Task: estimate the HSEsol result for LiCoF4 [P21/c] (spins alternating (001) planes).
Answer: theoretical band gap 4.09 eV

Q: What does LDA give for CoCu [No. 65]?
A: The formation energy is 0.20 eV/atom.